Calculations on Mn2TaS4 (C2/m) with SevenNet-0 (machine-learned potential) yield a lowest optical-branch frequency at the BZ center (negative for an imaginary mode) of 80.82 cm-1. With MACE-MPA-0 (machine-learned potential), we obtain for LaAu2Cd2 (I4/mmm) a lowest optical-branch frequency at the BZ center (negative for an imaginary mode) of 43.03 cm-1. Calculations on BiPb2TaO6 (I4/m) with DFT-PBEsol yield a lowest optical-branch frequency at the BZ center (negative for an imaginary mode) of -128.3 cm-1. Calculations on Ta5MoSi4 (P4/m) with PET-OMat-S (machine-learned potential) yield a lowest optical-branch frequency at the BZ center (negative for an imaginary mode) of 89.50 cm-1. With MACE-MPA-0 (machine-learned potential), we obtain for ordered Sn0.25Si0.75Te2 (C2) a lowest optical-branch frequency at the BZ center (negative for an imaginary mode) of 32.57 cm-1. With r2SCAN+D3(BJ), we obtain for ordered GaTe0.5Se0.5 (P6_3mc) (+1.6% biaxial strain in the (0001) plane) a lowest optical-branch frequency at the BZ center (negative for an imaginary mode) of 17.29 cm-1. With PET-MAD-S 1.6 (machine-learned potential), we obtain for ZrPo (P6_3/mmc) (+0.5% uniaxial strain along [1-100]) a lowest optical-branch frequency at the BZ center (negative for an imaginary mode) of 95.95 cm-1. With vdW-DF2, we obtain for Sb2SSeTe (C2/m) a lowest optical-branch frequency at the BZ center (negative for an imaginary mode) of -47.36 cm-1. With DFT-PBEsol, we obtain for B2 W0.5Mo0.5 (Pm-3m) (+2% biaxial strain in the (001) plane, other dimensions held) a lowest optical-branch frequency at the BZ center (negative for an imaginary mode) of 170.1 cm-1. With PET-MAD-S 1.6 (machine-learned potential), we obtain for YScSn6 (P4/mmm) a lowest optical-branch frequency at the BZ center (negative for an imaginary mode) of 34.69 cm-1. Calculations on C23H25NO4 (P-1) with r2SCAN+D3(BJ) yield a lowest optical-branch frequency at the BZ center (negative for an imaginary mode) of 27.09 cm-1. With PET-OMat-S (machine-learned potential), we obtain for K2CrSe2 (Ibam) (remark: not the ground state) a lowest optical-branch frequency at the BZ center (negative for an imaginary mode) of 41.30 cm-1. With rVV10, we obtain for ZrVS3Se (Pm) a lowest optical-branch frequency at the BZ center (negative for an imaginary mode) of 79.45 cm-1. With r2SCAN+D3(BJ), we obtain for CF3I (Cmce) a lowest optical-branch frequency at the BZ center (negative for an imaginary mode) of 11.17 cm-1. With PET-MAD-S 1.6 (machine-learned potential), we obtain for SrCa2TeN4 (Pmn2_1) a lowest optical-branch frequency at the BZ center (negative for an imaginary mode) of 79.30 cm-1. Calculations on YMnCuP2 (I-4m2) with MACE-MPA-0 (machine-learned potential) (remark: not the ground state) yield a lowest optical-branch frequency at the BZ center (negative for an imaginary mode) of 100.2 cm-1. Calculations on Hf4AuGeC2 (P-6m2) with PET-OMat-S (machine-learned potential) yield a lowest optical-branch frequency at the BZ center (negative for an imaginary mode) of 48.79 cm-1. Calculations on MnFe3B4 (Pmm2) with DFT (r2SCAN) (remark: doubtful) yield a lowest optical-branch frequency at the BZ center (negative for an imaginary mode) of 184.8 cm-1. With HSE06+D3(BJ), we obtain for C7H3F2N (P2_1/m) (at 4 GPa) a lowest optical-branch frequency at the BZ center (negative for an imaginary mode) of 45.69 cm-1. Calculations on Ta4RhAl (I422) with MACE-MPA-0 (machine-learned potential) yield a lowest optical-branch frequency at the BZ center (negative for an imaginary mode) of 72.03 cm-1. With PET-OMat-S (machine-learned potential), we obtain for CeNiPb (P6_3/mmc) a lowest optical-branch frequency at the BZ center (negative for an imaginary mode) of -78.38 cm-1. Calculations on LaNi2TaO6 (R3) with CHGNet 0.3.0 (machine-learned potential) yield a lowest optical-branch frequency at the BZ center (negative for an imaginary mode) of 88.74 cm-1. With DFT-PBEsol, we obtain for Cs2ZnI4 (cesium tetraiodozincate) (P2_1/m) a lowest optical-branch frequency at the BZ center (negative for an imaginary mode) of 15.00 cm-1. With HISS, we obtain for Co2B3 (P6_3/mmc) a lowest optical-branch frequency at the BZ center (negative for an imaginary mode) of 157.4 cm-1.